aluminum nitride, N vacancy (V_{N}), charge 0, spin 1/2, about Cs symmetry, nucleus: Al with 3 N at 1.89 to 1.93 Å, 3.12 Å from the atom with the most spin, mean of 3 alike by r²SCAN on HSE06 geometries → quadrupole coupling eQVzz/h of ²⁷Al 6.77 MHz, net spin on the atom (in its Voronoi cell) 0.153 electrons
O_Se in a penta-PdSe₂ single layer without substrate by r²SCAN+rVV10 (remark: a lower bound, as the guest's own compounds aren't counted; not checked against measurements) → formation energy when neutral (Se-rich, with O from O2 gas) 0.02 eV, formation energy when neutral (Pd-rich, with O from O2 gas) -0.23 eV
subsurface interstitial O under the Si-terminated NiSi2(111) surface, the most weakly bound atom of an adsorbed layer of 5.9 O atoms/nm² (3 per cell), with the others left on the surface, most stable site up to 2.58 Å deep by rev-vdW-DF2 (remark: the layer reconstructs the surface, and other reconstructions may be lower; a whole plane shifted sideways, so it may depend on the slab's size) → vibrational frequency of O in the fixed host (lowest of three modes) 276 cm⁻¹, vibrational frequency of O in the fixed host (middle of three modes) 565 cm⁻¹, vibrational frequency of O in the fixed host (highest of three modes) 670 cm⁻¹
a free-standing (111) film of 3 cation layers cut from polar orthorhombic (Pca21) HfO2, polar axis c, with 4 × (O replaced by 2 F) on each face per 45 Å² cell, faces named by its polarization as cut by r²SCAN+rVV10 (remark: not checked against measurements; the film left that phase as it relaxed, and what it became depends on the search) → mean bond length in cation layer 1 (counted from the polarization's positive face) 2.093 Å, mean bond length in cation layer 2 (counted from the polarization's positive face) 2.119 Å, mean bond length in cation layer 3 (counted from the polarization's positive face) 2.076 Å